DFT results

compound, space group, theory, result
ZnRa2Ge2O7, "P-421m, #113", DFT (r2SCAN), occupation n_2p per O atom 5.2; centroid of the occupied O 2p PDOS (E_VBM = 0) -1.90 eV
NpHAt2, "R3m, #160", r²SCAN+rVV10, average partial charge on neptunium by Bader partitioning 1.69 e; average partial charge on hydrogen by Bader partitioning -0.62 e; average partial charge on astatine by Bader partitioning -0.54 e